Computed values

Compound & System & Method & Total intrinsic atomic orbital charge on the outer waters [e] \\
\hline
[Au(C₂H₃N₃)(OH)(H₂O)₂]2+ cation in aqueous media & square planar, singlet, ligand bound by 1 ring N, protonated at ring N; ligand, in any protonation state: 1,2,4-triazole & ωB97M-V/SMD//B3LYP-D4 with 12 explicit outer waters & 0.61 \\